Calculated properties

## V4Sn2O9F2 (C2/m)
PBE+U results
energy of formation: -2.35 eV per atom

## cubic lead germanide PbGe (F-43m)
GGA-PBE results
energy of formation: 0.25 eV per atom

## CuTiSn (P63mc)
GGA-PBE results
energy of formation: -0.23 eV per atom

## tetragonal lead tin oxide PbSnO$_3$ (P4mm)
PW91 results
remark: doubtful: it includes the strain energy of another functional's geometry
energy of formation: -1.32 eV per atom